Calculated properties

At the r2SCAN meta-GGA level, Ti₅SnN in C2/m shows a net spin moment of 0.0 Bohr magnetons per atom.
At the r2SCAN+rVV10 level, copper(I) chloride (100) on silver zinc tin sulfide (001) shows a work of interfacial separation of 0.855 J/m^2, a minimum interfacial distance of 2.20 angstrom and a dipole potential step across the interface of 0.730 eV.